Crystal; Symmetry; System; Theory; Remark; Result
α-Al2O3; R-3c; Sn on Al's site, charge -1, atom: Sn with 6 O at 2.16 to 2.40 Å, part of the defect; r2SCAN ΔSCF; such values missed their lab check, which had only other elements; "Sn 3d BE shift referenced to the tin-on-aluminum defect with charge +1 -3.03 eV; Sn 3d initial-state CLS vs. Sn_Al (q = +1) -2.73 eV; final-state component of the Sn 3d CLS (vs. Sn_Al with q = +1) -0.30 eV"
tetragonal rutile tin dioxide; -; oxygen–tin divacancy (V_O–V_Sn), charge -2, atom: Sn with 6 O at 1.94 to 2.16 Å, 3.0 Å from the defect; PBEsol ΔSCF on r2SCAN geometries; such values missed their lab check, which had only other elements; Sn 3d core-level shift relative to the perfect crystal -1.38 eV
diamond cubic silicon; Fd-3m, cubic; substitutional Se dopant complexed with a substitutional Sn dopant (Se_Si–Sn_Si), charge +2, atom: Sn with 3 Si at 2.53 Å and 1 Se at 2.74 Å, part of the defect; r2SCAN ΔSCF; "such values missed their lab check, which had only other elements; one k-point can split like atoms by about 0.3 eV"; "Sn 3d BE shift referenced to the tin-on-silicon defect with charge 0 1.30 eV; Sn 3d initial-state CLS vs. Sn_Si (q = 0) 1.27 eV; final-state component of the Sn 3d CLS (vs. Sn_Si with q = 0) 0.03 eV"
IGZO; P2/m, monoclinic; Sn atom occupying a Ga lattice site complexed with a Zn-site vacancy (Sn_Ga–V_Zn), Ga and Zn ordered in rows, charge -1, atom: Sn with 5 O at 1.96 to 2.05 Å, part of the defect; PBEsol ΔSCF on r2SCAN geometries; such values missed their lab check, which had only other elements; Sn 3d BE shift referenced to the tin-on-gallium defect with charge +1 -0.87 eV
wurtzite zinc oxide; P63mc, hexagonal; Ga atom occupying a Zn lattice site complexed with a Sn atom occupying a Zn lattice site (Ga_Zn–Sn_Zn), charge +1, atom: Sn with 4 O at 2.12 to 2.47 Å, part of the defect; r2SCAN ΔSCF; such values missed their lab check, which had only other elements; "Sn 3d BE shift referenced to the tin-on-zinc defect with charge +2 -1.91 eV; Sn 3d initial-state CLS vs. Sn_Zn (q = +2) -1.44 eV; final-state component of the Sn 3d CLS (vs. Sn_Zn with q = +2) -0.47 eV"
beta-gallium(III) oxide; -; N atom occupying an O lattice site complexed with a Sn atom occupying a Ga lattice site (N_O–Sn_Ga), charge 0, on the O site with 4 Ga at 1.87 to 2.07 Å and the Ga site with 6 O at 1.94 to 2.07 Å, atom: Sn with 5 O at 2.04 to 2.14 Å and 1 N at 2.06 Å, part of the defect; HSE06 ΔSCF on r2SCAN geometries; such values missed their lab check, which had only other elements; Sn 3d BE shift referenced to the tin-on-gallium defect with charge +1 -0.87 eV